| compound | system | method | remark | C 1s XPS binding energy referred to the vacuum level of the surface before adsorption and calibrated to a single measured peak [eV] |
|---|---|---|---|---|
| OH-terminated α-cristobalite SiO2(101) bearing 4.9 single Si–OH groups per square nanometer | C atom (in C16H41N4Nb; bonded to 3 H and C; one of 9 alike) of reacted Nb(NtBu)(NEt2)3 (turned into C16H41N4Nb (with H2 from the slab, on O)), coverage 0.61 per nm² | PBEsol ΔSCF on r2SCAN+rVV10 geometries | its lab check passed, but had no case like this; other products may be lower | 290.57 |